Formula, Space group, Case, Functional, Remark, Result
HfZrO4, Pc, "H interstitial defect paired with a Mg substitutional on Hf (H_i–Mg_Hf), polar orthorhombic phase, Hf and Zr in alternate (001) planes, charge 0, spin 1/2, about C1 symmetry, nucleus: Zr with 7 O at 2.02 to 2.28 Å, 2.27 Å from the atom with the most spin", r2SCAN on HSE06 geometries, this charge is never the stable one, C_Q(⁹¹Zr) -32.9 MHz; site spin magnetisation (Voronoi-cell integration) -0.011 electrons
monoclinic ZrO2, P21/c, "Ge on Zr's site next to a vacancy of O, charge -1, spin 1/2, on the O site with 3 Zr at a mean 2.09 Å, about C1 symmetry, nucleus: Zr with 6 O at 2.04 to 2.28 Å, 2.89 Å from the atom with the most spin", HSE06, "the sign means little, as η is near 1", C_Q(⁹¹Zr) 40.1 MHz; EFG asymmetry parameter η 0.95